Computed values

a-Si$_{3}$N$_{4}$ surface bearing 4.3 NH$_{2}$ groups and 4.3 NH groups per nm², reaction N-H* + MoO2Br2 → N-MoOBr2(OH)*, 1.16 nm² periodic slab model | r2SCAN+rVV10 (remark: one patch of a glass that a learned potential made; the slab has a lower form) | lower limit on the imaginary-mode wavenumber at the TS 1100 1/cm
4H-SiC (space group P6$_{3}$mc), fluorine at the carbon position, 4H polytype, hexagonal (h) C site, neutral, 1 unpaired electron, F relaxed off the site, 1e20 defects/cm³ | HSE06 (partly with r2SCAN force constants) + T-matrix and Boltzmann transport (remark: the same calculation in r2SCAN missed its lab check; leaves out scattering by the defect's spin or reorientation; from a small supercell, whose images affect the defect strongly; rough, as a distortion around the defect is nearly unstable) | avg. phonon-defect scattering rate (ΔM only, f = 2 THz) 0.0044 ns⁻¹ | avg. phonon-defect scattering rate (ΔM only, f = 3 THz) 0.023 ns⁻¹ | avg. phonon-defect scattering rate (ΔM only, f = 4 THz) 0.075 ns⁻¹ | avg. phonon-defect scattering rate (ΔM only, f = 6 THz) 0.44 ns⁻¹ | avg. phonon-defect scattering rate (ΔM only, f = 8 THz) 2.5 ns⁻¹ | avg. phonon-defect scattering rate (ΔM only, f = 12 THz) 2.6 ns⁻¹